According to r²SCAN on r²SCAN+rVV10 geometries, a surface Ti atom (bonded to 5 O, and to C of the adsorbate; 0.9 Å below the adsorbate-free surface's top heavy atom) beside the adsorbed product of the step AlMe3 → AlMe2* + Me* on bare (110) surface of rutile TiO<sub>2</sub> (surface concentration Γ = 0.87 nm⁻²) (remark: the product may have lower forms; less sure, as electrons probably drifted into a level that the hole pulls down) has a Bader charge of Ti with the core hole (hole charge included) of 1.95 e.